First-principles data

According to r2SCAN meta-GGA, substitutional nitrogen on the oxygen site next to substitutional zirconium on the silicon site in alpha-quartz O₂Si (charge +2, C1 symmetry, local vibrational mode: the only one, mainly a stretch of O-N) (remark: may lie within the host's longitudinal optical band) has a share of the mode's kinetic energy (on the defect's N) of 0.57, a share of the mode's kinetic energy (on an O 1.33 Å from the defect's N) of 0.38 and an angle of the motion from the c axis (for the defect's N) of 43 degrees.
At the r2SCAN-D4 on a saddle from the learned potential OrbMol-v2 level, the gas-phase protolysis ScCp3 + HCl → ScCp2Cl + CpH (remark: not checked against measurements; DFT didn't confirm this saddle) shows a transition-state electronic energy relative to the separated reactants (singlet path) of -2.5 kJ/mol.